{"compound": "MgSiO3 post-perovskite", "space_group": "Cmcm", "system": "+1% uniaxial strain along [010]", "observed": "unstrained MgSiO3 (enstatite, Pbca): band gap = 8.8 eV (300 K, normal-incidence specular reflectance)", "method": "SCAN+rVV10", "theoretical bandgap energy [eV]": 6.0}
{"compound": "Lu2InS", "space_group": "R-3m", "method": "SOGGA", "formation energy [eV per atom]": -1.2}